First-principles data

crystal & space group & functional & result \\
\hline
Zn2CrWO6 & P21/c & r²SCAN+U & occupation n_2p per O atom 5.1; DOS-weighted average of E − E$_{VBM}$ over occupied O 2p states -4.54 eV \\
Ba4Zn3F14 & P-62m & r2SCAN meta-GGA & occupation n_5p per Ba atom 5.9; DOS-weighted average of E − E$_{VBM}$ over occupied Ba 5p states -8.92 eV; occupation n_3d per Zn atom 10; DOS-weighted average of E − E$_{VBM}$ over occupied Zn 3d states -2.79 eV; occupation n_2p per F atom 5.8; DOS-weighted average of E − E$_{VBM}$ over occupied F 2p states -1.86 eV \\
Sn2TeS3 & C2/m & r²SCAN+rVV10 & occupation n_5s per Sn atom 1.2; DOS-weighted average of E − E$_{VBM}$ over occupied Sn 5s states -7.79 eV; occupation n_5p per Sn atom 2.1; occupation n_5s per Te atom 1.8; DOS-weighted average of E − E$_{VBM}$ over occupied Te 5s states -10.28 eV; occupation n_5p per Te atom 4.2 \\
Hf$_{3}$CoAl$_{3}$Ge$_{2}$ & P$\bar{6}$2m & r2SCAN meta-GGA & occupation n_4s per Ge atom 1.2; E$_{F}$-referenced center of mass of the occupied Ge 4s partial DOS -9.98 eV; occupation n_4p per Ge atom 3.1; E$_{F}$-referenced center of mass of the occupied Ge 4p partial DOS -4.02 eV \\
ScNbGa & P4/nmm & r2SCAN meta-GGA & occupation n_4p per Ga atom 2.6; E$_{F}$-referenced center of mass of the occupied Ga 4p partial DOS -1.91 eV \\
VCoIr$_{6}$ & P4/mmm & r2SCAN meta-GGA & occupation n_3d per V atom 3.8; E$_{F}$-referenced center of mass of the occupied V 3d partial DOS -2.53 eV; occupation n_3d per Co atom 7.6; E$_{F}$-referenced center of mass of the occupied Co 3d partial DOS -2.94 eV; occupation n_5d per Ir atom 7.9; E$_{F}$-referenced center of mass of the occupied Ir 5d partial DOS -3.66 eV \\
Sc$_{6}$Zr$_{2}$O & C2/m & r2SCAN meta-GGA & occupation n_3d per Sc atom 1.8; E$_{F}$-referenced center of mass of the occupied Sc 3d partial DOS -0.92 eV; occupation n_4d per Zr atom 3.1; E$_{F}$-referenced center of mass of the occupied Zr 4d partial DOS -1.02 eV; occupation n_2p per O atom 5.0; E$_{F}$-referenced center of mass of the occupied O 2p partial DOS -6.34 eV \\
Sr$_{2}$MnPd$_{3}$Sn$_{4}$ & P$\bar{4}$m2 & r2SCAN meta-GGA & occupation n_3d per Mn atom 5.5; E$_{F}$-referenced center of mass of the occupied Mn 3d partial DOS -3.28 eV; occupation n_4d per Pd atom 9.4; E$_{F}$-referenced center of mass of the occupied Pd 4d partial DOS -3.20 eV; occupation n_5s per Sn atom 1.5; E$_{F}$-referenced center of mass of the occupied Sn 5s partial DOS -7.44 eV \\
Y4Ga3Sn & Pmm2 & r2SCAN meta-GGA & occupation n_5s per Sn atom 1.2; E$_{F}$-referenced center of mass of the occupied Sn 5s partial DOS -7.74 eV; occupation n_5p per Sn atom 3.0; E$_{F}$-referenced center of mass of the occupied Sn 5p partial DOS -2.48 eV \\
Sc$_{4}$AgAl$_{3}$ & I4/mmm & r2SCAN meta-GGA & occupation n_3d per Sc atom 1.9; E$_{F}$-referenced center of mass of the occupied Sc 3d partial DOS -1.73 eV; occupation n_4d per Ag atom 9.7; E$_{F}$-referenced center of mass of the occupied Ag 4d partial DOS -5.25 eV; occupation n_3p per Al atom 2.6; E$_{F}$-referenced center of mass of the occupied Al 3p partial DOS -2.41 eV \\
Pd$_{8}$Cu$_{2}$Ge & C2/m & r2SCAN meta-GGA & occupation n_4p per Ge atom 2.5; E$_{F}$-referenced center of mass of the occupied Ge 4p partial DOS -4.39 eV \\
CrCoIr6 & P-6m2 & r2SCAN meta-GGA & occupation n_3d per Cr atom 5.0; E$_{F}$-referenced center of mass of the occupied Cr 3d partial DOS -2.57 eV; occupation n_3d per Co atom 7.6; E$_{F}$-referenced center of mass of the occupied Co 3d partial DOS -2.94 eV; occupation n_5d per Ir atom 7.9; E$_{F}$-referenced center of mass of the occupied Ir 5d partial DOS -3.87 eV \\
La$_{4}$GaSi$_{3}$ & Pmm2 & r2SCAN meta-GGA & occupation n_4p per Ga atom 2.1; E$_{F}$-referenced center of mass of the occupied Ga 4p partial DOS -1.98 eV; occupation n_3p per Si atom 2.8; E$_{F}$-referenced center of mass of the occupied Si 3p partial DOS -2.52 eV \\
SrCaCu$_{2}$F$_{8}$ & I$\bar{4}$ & r²SCAN+U & occupation n_3d per Cu atom 9.1; DOS-weighted average of E − E$_{VBM}$ over occupied Cu 3d states -2.28 eV; occupation n_2p per F atom 5.8; DOS-weighted average of E − E$_{VBM}$ over occupied F 2p states -1.92 eV \\
RuBiAs & P21/c & r2SCAN meta-GGA & occupation n_4s per As atom 1.6; E$_{F}$-referenced center of mass of the occupied As 4s partial DOS -11.04 eV; occupation n_4p per As atom 3.3; E$_{F}$-referenced center of mass of the occupied As 4p partial DOS -3.39 eV \\
CaNiIn & Pnma & r2SCAN meta-GGA & occupation n_3d per Ni atom 9.0; E$_{F}$-referenced center of mass of the occupied Ni 3d partial DOS -1.37 eV; occupation n_5s per In atom 1.4; E$_{F}$-referenced center of mass of the occupied In 5s partial DOS -5.66 eV; occupation n_5p per In atom 2.7; E$_{F}$-referenced center of mass of the occupied In 5p partial DOS -2.32 eV \\
Er$_{2}$Cu$_{2}$In & P4/mbm & r2SCAN meta-GGA & occupation n_5d per Er atom 2.2; E$_{F}$-referenced center of mass of the occupied Er 5d partial DOS -2.21 eV; occupation n_3d per Cu atom 9.7; E$_{F}$-referenced center of mass of the occupied Cu 3d partial DOS -3.43 eV; occupation n_5s per In atom 1.2; E$_{F}$-referenced center of mass of the occupied In 5s partial DOS -5.84 eV \\
Mg$_2$S$_6$Tl$_3$U & #12 & r2SCAN meta-GGA & occupation n_3p per S atom 4.8; DOS-weighted average of E − E$_{VBM}$ over occupied S 3p states -2.05 eV \\
Ca$_{2}$Ag$_{3}$Zn$_{4}$In & P$\bar{4}$m2 & r2SCAN meta-GGA & occupation n_4d per Ag atom 9.9; E$_{F}$-referenced center of mass of the occupied Ag 4d partial DOS -5.25 eV; occupation n_3d per Zn atom 10; E$_{F}$-referenced center of mass of the occupied Zn 3d partial DOS -7.53 eV; occupation n_5s per In atom 1.6; E$_{F}$-referenced center of mass of the occupied In 5s partial DOS -5.61 eV \\
Bi$_{14}$WO$_{24}$ & I4/m & r2SCAN meta-GGA & occupation n_6s per Bi atom 1.7; E$_{F}$-referenced center of mass of the occupied Bi 6s partial DOS -8.06 eV; occupation n_6p per Bi atom 1.4; E$_{F}$-referenced center of mass of the occupied Bi 6p partial DOS -3.40 eV; occupation n_5d per W atom 3.4; E$_{F}$-referenced center of mass of the occupied W 5d partial DOS -3.62 eV \\
Y8BTe3Se3 & R-3m & r²SCAN+rVV10 & occupation n_4d per Y atom 2.1; E$_{F}$-referenced center of mass of the occupied Y 4d partial DOS -2.85 eV; occupation n_2p per B atom 2.7; E$_{F}$-referenced center of mass of the occupied B 2p partial DOS -1.54 eV; occupation n_5s per Te atom 1.6; E$_{F}$-referenced center of mass of the occupied Te 5s partial DOS -12.52 eV \\
Mg$_{5}$TiIn$_{2}$ & Amm2 & r2SCAN meta-GGA & occupation n_3d per Ti atom 3.1; E$_{F}$-referenced center of mass of the occupied Ti 3d partial DOS -1.00 eV; occupation n_5s per In atom 1.6; E$_{F}$-referenced center of mass of the occupied In 5s partial DOS -5.84 eV; occupation n_5p per In atom 3.5; E$_{F}$-referenced center of mass of the occupied In 5p partial DOS -2.52 eV \\
Zr$_{3}$Pd$_{4}$Ge$_{2}$Si$_{2}$ & Immm & r2SCAN meta-GGA & occupation n_4p per Ge atom 3.0; E$_{F}$-referenced center of mass of the occupied Ge 4p partial DOS -3.56 eV; occupation n_3p per Si atom 3.0; E$_{F}$-referenced center of mass of the occupied Si 3p partial DOS -4.06 eV \\
C$_{8}$H$_{20}$O$_{4}$P$_{2}$Se$_{5}$ & P$\bar{1}$ & r²SCAN+rVV10 & occupation n_2p per C atom 3.1; DOS-weighted average of E − E$_{VBM}$ over occupied C 2p states -5.20 eV; occupation n_1s per H atom 0.7; DOS-weighted average of E − E$_{VBM}$ over occupied H 1s states -5.42 eV; occupation n_3p per P atom 1.7; DOS-weighted average of E − E$_{VBM}$ over occupied P 3p states -5.74 eV \\